First-principles data

Pb3Se5Sn2(11-20) slab (R-3m, no. 166), film thickness 4.3 Å / DFT (PBEsol) / E_surf 0.26 J/m²
CoFeGaSi(110) slab (F-43m, no. 216), film thickness 7.9 Å / r2SCAN meta-GGA (remark: doubtful: the cells may be in different spin or electronic states, so their differences needn't come from the stated change) / E_surf 1.61 J/m²
Au2TiZn2(110) slab (Cmcm, no. 63), film thickness 8.2 Å / DFT (PBEsol) / E_surf 1.52 J/m²
IrPt(100) slab (P4/nmm, no. 129), film thickness 9.6 Å / HISS+SOC (remark: doubtful: it includes the strain energy of another functional's geometry) / E_surf 2.76 J/m²
Ge2Pd3Pt(001) slab (C2/c, no. 15), film thickness 3.8 Å / HSE06 hybrid DFT (remark: doubtful: it includes the strain energy of another functional's geometry) / E_surf 1.23 J/m²
As4Ga4InP(11-20) slab (R3m, no. 160), film thickness 6.0 Å / r2SCAN meta-GGA / E_surf 0.71 J/m²
MnNiSn (P63/mmc), (11-20) surface, 8.6 Å film / r2SCAN meta-GGA / E_surf 1.12 J/m²
In5MgNi6(100) slab (C2/m, no. 12), film thickness 19.6 Å / DFT (PBEsol) / E_surf 1.16 J/m²
Al3CoSn2Zr3(10-10) slab (P-62m, no. 189), film thickness 18.1 Å / MACE-MPA-0 (machine-learned potential) / E_surf 1.20 J/m²
Co6NbTa6(10-11) slab (R-3m, no. 166), film thickness 4.2 Å / r2SCAN meta-GGA (remark: doubtful) / E_surf 3.03 J/m²
aragonite CaCO3 (Pnma), (001) surface, 15.9 Å film / r2SCAN meta-GGA / E_surf 0.73 J/m²; vs experiment: CaCO3 (R-3c): surface energy 0.23 J/m² (single crystal, 298 K)
CoPd3 (P4/mmm), (110) surface, 5.7 Å film / r2SCAN meta-GGA / E_surf 1.77 J/m²